compound	space group	case	theory	remark	calculated smallest direct gap [eV]
trigonal CsF6KPb	P3m1	-2% biaxial strain parallel to (0001)	HSE06 hybrid DFT	-	5.676
rhombohedral Ba2CsI6Tl	R3	-	HISS	-	5.091
rhombohedral HgMgSe2	R3m	-	HSE06 hybrid DFT	-	1.117
cubic Ge5N8Si	F-43m	+0.75% biaxial strain parallel to (111)	HSE12s	-	3.327
rhombohedral Al2AsIn3Sb4	R3m	-	r2SCAN meta-GGA	doubtful: the gap is so narrow that the bands may be crossed or inverted	0.074
tetragonal O8ScSi2Ta	I-4	-	r2SCAN+rVV10	-	4.127
tetragonal calcium nitride fluoride (Ca2NF)	I41/amd	-	GGA-PBEsol	-	1.960
trigonal CaHgS3Zn	P3m1	-	HSE06 hybrid DFT	-	1.637